Simulation summary

Crystal & Symmetry & Case & Theory & Remark & Result \\
\hline
the reaction CH2CHCH* → CHCHCH* + H* on Al/Ir-terminated IrAl(110) & - & - & harmonic transition-state theory on rev-vdW-DF2 & this method missed its lab check on barriers & log10 k_fwd (s⁻¹) at 200 °C 10.5; log10 k_fwd (s⁻¹) at 300 °C 11.0; log10 k_fwd (s⁻¹) at 400 °C 11.4; 300 °C reverse rate constant per site at unit coverages, log10(k/s⁻¹) 5.8 \\
Hf0.5Zr0.5O2 + 6.25 at.% Sb (cation basis), orthorhombic Pbca, antipolar, with 1.56% of O sites empty to balance the dopant charge & - & stress-free, Hf15Zr15Sb2O63 SQS supercell, one configuration & r2SCAN+rVV10 & not checked against measurements & ΔE relative to the polar Pca2_1 phase -4.9 meV per formula unit \\
amorphous Al2O3 with 7.2 OH per nm² & - & reaction butanal → C4H7O* + H* (as an enolate), 1.11 nm² cell & optB88-vdW//r2SCAN+rVV10 & r2SCAN+rVV10 missed its lab check on barriers; one patch of a glass that a learned potential made; the slab has a lower form & transition-state energy relative to the separated reactants -0.20 eV \\
the aqueous cleavage of the Si-N bond of SiF3-NH2 (a cluster model of silicon nitride) by water (helped by H3PO4) & - & 3 further explicit waters, etchant at 1 mol/L, associative path & ωB97M-V/C-PCM//B3LYP-D4 & this method missed its lab check & free energy of the pre-reaction complex with respect to the isolated reactants at 25 °C 37.5 kJ mol⁻¹; G_rel of the 1st intermediate (adduct, T = 25 °C, referenced to separated reactants) 38.1 kJ mol⁻¹; Gibbs energy ΔG of the 2nd intermediate (addition complex) relative to the infinitely separated reactants at 25 °C -35.5 kJ mol⁻¹; relative Gibbs energy of TS3 (Si-N scission, 25 °C, separated reactants = 0) 9.0 kJ mol⁻¹; ΔG of the product complex vs. separated reactants (25 °C) -63.2 kJ mol⁻¹ \\
the gas-phase dissociation AlMe2(NCO) → AlMe(NCO) + CH3 & - & - & CCSD(T)//ωB97X-D3(BJ) & not checked against measurements & energy required to break the bond at T = 0 K 3.58 eV \\
gas-phase reaction Zr(NH2)3(NMe2) → Zr(NH2)3 + NMe2 & - & - & ωB97M-V//PBE0-D3(BJ) & not checked against measurements & bond dissociation enthalpy, ΔH_298 361.7 kJ mol⁻¹; ΔG_rxn at 298 K and 1 bar 311 kJ mol⁻¹; ΔG_rxn at 500 K and 1 bar 275 kJ mol⁻¹; ΔG_rxn at 700 K and 1 bar 240 kJ mol⁻¹ \\
suspended 8-cation-layer-thick TiO2 membrane cut parallel to the (100) plane of anatase (I41/amd) & - & +2% equibiaxial strain, adsorbate-free & r2SCAN+rVV10 & not checked against measurements & surface energy γ (mean of both faces, relative to the equally strained crystal) 1.00 J/m^2; absolute vacuum-level difference between the two surfaces 0.00 eV \\
PF2 adsorbate on PtSi(011) with Si termination, indexed with axes b < a < c & - & - & optB88-vdW//rev-vdW-DF2 & the same calculation in rev-vdW-DF2 missed its lab check & ΔE_form with HF, PH3 and H2 gases as the energy reference -1.39 eV \\
(10-14)-oriented MgCl2 surface & - & reaction Mg(HCOO)* + Cl* → Mg vacancy + MgCl(HCOO)(g) at a top Mg atom (originally bonded to 5 Cl), 1.56 nm² supercell & RPBE//r2SCAN+rVV10 & not checked against measurements & ΔE_des of the etch product 1.71 eV \\
bixbyite indium oxide & Ia-3 & interstitial Au (Au_i), at the energy minimum of the migration path & hybrid DFT (HSE06) & not checked against measurements & lowest eigenvalue of the elastic dipole tensor in charge state +3, with the Fermi level at the VBM (positive for lattice expansion) 16.4 eV; elastic dipole P_mid (intermediate eigenvalue, positive for outward expansion of the crystal), charge +3, EF = VBM 22.7 eV; P1 in the +3 charge state for EF = Ev (elastic dipole principal values ordered P1 ≥ P2 ≥ P3, positive for dilatation of the crystal) 25.3 eV \\
molybdenum in place of an ruthenium atom in amorphous Ru50Ta50 & - & site-averaged & RPBE on r2SCAN geometries & the same calculation in r2SCAN missed its lab check; a learned potential made the glass; only 2 sites gave a value; sites were chosen for an easy hop of the host's atom & vacancy-mechanism activation energy referenced to Ru self-diffusion, ΔEm − Eb with Eb positive for attraction -0.11 eV \\
α-quartz silica & P3221 & B–As defect pair (B_Si–As_Si), charge +1, spin 1/2, about C1 symmetry, nucleus: As with 4 O at 1.66 to 1.68 Å, part of the defect, 3.92 Å from the atom with the most spin & r2SCAN on HSE06 geometries & HSE06, which gave the structure, may spread the hole too far & ⁷⁵As nuclear quadrupole coupling constant -35.1 MHz; N↑ − N↓ in the atom's Voronoi cell -0.001 electrons \\
amorphous In-Ga-Zn oxide (In:Ga:Zn = 2:1:2) & - & Ga atom (neighbours O at 1.85, 1.86, 1.89 and 1.89 Å; nearest metal In at 3.02 Å; 2.02 Å from the defect) at an O vacancy (charge +1; the missing O was bonded to 1 In and 2 Ga; nearest metals Ga at 1.6 Å, Ga at 2.0 Å, In at 2.5 Å, Zn at 3.4 Å and Zn at 3.5 Å) & LAK on r2SCAN geometries & not checked against measurements; a learned potential made the glass; the structure isn't a minimum in HSE06; it may ionize in a larger cell; the isotropic part lacks core polarization; this form is never the stable one in HSE06 & ⁶⁹Ga Fermi-contact hyperfine constant -31.2 MHz; principal value of A(⁶⁹Ga) with the smallest magnitude -22.7 MHz; ⁶⁹Ga hyperfine coupling Ayy (intermediate-magnitude principal value) -35.1 MHz; ⁶⁹Ga hyperfine tensor eigenvalue of greatest magnitude -35.8 MHz \\
B2 MgAg & Pm-3m & - & RPBE + Boltzmann transport with electron-phonon scattering & the same calculation in r2SCAN missed its lab check & resistivity due to electron-phonon scattering at 295 K 3.94 μΩ cm; λ_mfp at 295 K, from ρλ/ρe-ph 24.0 nm \\
aqueous conversion of [In(OH)2(H2O)4]⁺ (octahedral, singlet) to [In(OH)2(H2O)5]⁺ (pentagonal bipyramidal, singlet) & - & water in the balanced reaction taken as liquid & ωB97M-V/SMD//B3LYP-D4 with no outer waters & not checked against measurements & standard ΔG at 25 °C 13.1 kJ mol⁻¹ \\
gaseous MgH(vinyl)⁺ & - & doublet, cation of: hydrido(vinyl)magnesium & ωB97X-D3(BJ) & - & ZPE correction 1.185 eV; lowest harmonic frequency 106 cm⁻¹; highest harmonic vibrational frequency 3182 cm⁻¹ \\
an O vacancy near the interface of HfO2/SiO2 on Si(001) & - & 1.1 Å into the amorphous HfO2 from interface 2, the first interface of SiO2 with HfO2, total charge +1, reaction: H in the O vacancy → the vacancy + H on a nearby anion & HISS + transition-state theory with a kT/h prefactor & one path at one site in one model; the products have a lower arrangement; not checked against measurements & log10(k_reverse [s⁻¹]) at 125 °C, incl. ZPE 7.0; log10(k_reverse [s⁻¹]) at 400 °C, incl. ZPE 9.6 \\
aqueous cleavage of the Ge-O bond of GeH2(GeH3)-OH (a cluster model of germanium) by F⁻ & - & extra explicit waters: 3, etchant: 1 M, mechanism: associative & ωB97M-V/SMD//B3LYP-D4 & this method missed its lab check & electronic energy change on forming the reactant complex from the isolated reactants -38.4 kJ mol⁻¹; electronic energy of INT (adduct) relative to infinitely separated reactants -22.9 kJ mol⁻¹; electronic energy of the post-reaction complex with respect to the separated reactants -23.8 kJ mol⁻¹ \\
Ga-Zn-O in the amorphous phase (Ga:Zn at. ratio 1:2) & - & O atom (bonded to 1 Ga and 3 Zn; 3.43 Å from the defect) at an O vacancy (charge 0; the missing O was bonded to 1 Ga and 2 Zn; nearest metals Ga at 1.5 Å, Zn at 1.6 Å, Zn at 2.0 Å, Ga at 3.1 Å and Zn at 3.6 Å) & LAK on r2SCAN geometries & such values missed their lab check; a learned potential made the glass & C_Q(¹⁷O) -1.64 MHz \\
AlB2-type CaGa2 & P6/mmm & r2SCAN lattice parameters and atomic positions & LAK + Boltzmann transport with a constant mean free path & the same calculation in r2SCAN missed its lab check; the lattice has imaginary phonons at 295 K in one or more functionals & apparent carrier concentration from the magnitude of the mean Hall coefficient at 295 K 2.21 ×10²² cm⁻³; carrier Hall mobility normalised to a mean free path of 1 nm at 295 K 1.77 cm²/(V s) \\
Ti-decorated Σ9 (221)[1-10] symmetric tilt grain boundary in fcc Rh & - & substituted for Rh, areal solute concentration 4.62 atoms/nm² & r2SCAN + Landauer transport & this method missed its lab check on pure metals' clean boundaries; may not be converged & ΔRA relative to the clean boundary 0.232 fΩ m²; AR 0.636 fΩ m²; mean electron reflection probability 59.0 %; ballistic Landauer conductance per unit area 0.9266 ×10¹⁵ S/m² \\
Be-doped rock-salt MgO (4 Be replacing Mg in 16 formula units) & - & one quasi-random cell, (111) film clamped to the lattice of NbN, space group P1, pseudocubic axes a ≤ b ≤ c, single domain at 0 K and fixed strain & DFT (LDA) & the same calculation in r2SCAN+rVV10 missed its lab check; the rock-salt cell is probably only metastable; the rock-salt cell is far from its ideal form; for one orientation of the dopants; r2SCAN+rVV10 misses the rise in permittivity seen in real (Be,Mg)O films & mean static relative permittivity 12.2; out-of-plane static κ 12.4; static dielectric constant along a 6.16; static permittivity in the b direction 7.14; static relative permittivity along the c axis 23.2 \\
gaseous RhF3⁺ & - & doublet, cation of: rhodium trifluoride & ωB97M-V//ωB97X-D3(BJ) & a ground state's spin is unsure & electronic energy difference E(quartet) − E(doublet) 0.04 eV \\
O vacancy with 2 added H atoms near the amorphous Al2O3/amorphous InGaZnO4 interface & - & 1.6 angstroms inside the InGaZnO4 (amorphous) from interface 2 & DFT (r2SCAN) & one site in one model; shallow levels aren't counted; the passivant doesn't stay bonded at the defect; a nearby site is lower; a lower state of another sort isn't counted; includes a wider rearrangement of the stack & thermodynamically stable charge state for all Fermi levels in the gap of amorphous InGaZnO4 4 e \\